Compound; System; Functional; Remark; Effective long-range hopping barrier with the deepest site as energy zero, charge +1 [eV]
H at an interstitial site in amorphous In-Sn oxide (In:Sn = 5:1 at. ratio); sample #2, 155 atoms; DFT (r2SCAN); "a learned potential made the glass; the activation energy is too high, to judge by measurements on In-Ga-Zn oxides"; 1.39